Simulation summary

formula; space group; case; method; γ_surf [J/m^2]
CdHgS3Zn; No. 4; (1 0 0) facet, 12.0-Å-thick slab; DFT-r2SCAN; 0.34
Y2CuTe; Cmcm; (010) surface, 11.2 Å film; DFT-PBEsol; 0.33
La2Mg5Y; No. 139; (1 1 0) facet, 7.7-Å-thick slab; DFT-r2SCAN; 0.88
Ge4Se2SnTe3; No. 160; (11-20) facet, 8.3-Å-thick slab; DFT-PBEsol; 0.30